B2GP-PLYP-D3(BJ)//ωB97X-D3(BJ) predicts that the gas-phase dissociative electron attachment e⁻ + AlFBr2 → AlFBr⁻ + Br (remark: not checked against measurements) has a thermochemical reaction threshold ΔE(0 K) of 1.99 eV. transition-state theory on rev-vdW-DF2 predicts that a single Cl adatom on bare tetragonal W2N(001), of the β-Mo2N type (remark: the same calculation in r2SCAN+rVV10 missed its lab check on barriers; the surface is metastable, as it has a lower form) has a per-path rate constant for hopping in the lowest-barrier direction at 25 °C of 1.7e+10 s⁻¹, a per-path rate constant for hopping in the lowest-barrier direction at 100 °C of 5.1e+10 s⁻¹ and a per-path rate constant for hopping in the lowest-barrier direction at 250 °C of 1.8e+11 s⁻¹. DD-RSH-CAM gives Ba on Ti's site in rutile TiO2 (P42/mnm) (remark: a further charge may be stable) a highest thermodynamically stable charge state of 0.00 e and a minimum stable charge state of -2 e. RPBE//r2SCAN+rVV10 predicts that the reaction Zn* + 2 F* + CH4(g) → Zn vacancy + ZnF(CH3)(g) + HF(g) at a top Zn atom (originally bonded to 4 F and 1 O) on fluorinated wurtzite ZnO(10-10), with 11.9 F per nm² (1.34 nm² cell) (remark: r2SCAN+rVV10 missed its lab check on which materials etch; the surface is metastable, as it has a lower form) has an overall reaction energy per removed atom of 1.98 eV. r²SCAN predicts that an O atom (bonded to 2 Ga and 1 Zn; 3.08 Å from the defect) at interstitial H (charge +1; as a hydroxyl; nearest metals Zn at 2.2 Å, Zn at 2.5 Å, In at 2.6 Å, In at 2.8 Å and In at 2.8 Å) in a-In–Ga–Zn–O with cation ratio In:Ga:Zn = 1:1:2 (remark: such values missed their lab check; a learned potential made the glass) has a ¹⁷O quadrupolar coupling constant C_Q of 5.53 MHz and an EFG asymmetry parameter η of 0.18. r²SCAN predicts that slip by [100] on (001) in NiSi2 (Fm-3m) (between atomic planes 1.31 Å apart, under 3% compressive strain along the plane's normal, counting the work against that constant stress) (remark: not checked against measurements) has an unstable stacking-fault energy, relaxed only along the normal of 1897 mJ/m², a u_max/u_slip on the γ-line, with relaxation only perpendicular to the slip plane of 0.38 and a peak restoring shear stress from the GSFE curve, normal-only relaxation of 19.71 GPa. scalar-relativistic Hartree-Fock gives the isolated neutral Li–Pt diatomic system (lowest electronic state found, head-on collision, by centre-of-mass energy) (remark: not checked against measurements) a minimum interatomic separation R_min in a collision at 300 eV of 0.540 Å, a minimum interatomic separation R_min in a collision at 1000 eV of 0.3556 Å and a minimum interatomic separation R_min in a collision at 3000 eV of 0.2225 Å. CCSD(T)//ωB97X-D3(BJ) gives the gas-phase dissociative ionization e⁻ + GaCl(OH) → GaCl + OH⁺ + 2 e⁻ (remark: not checked against measurements) a thermochemical reaction threshold ΔE(0 K) of 14.99 eV.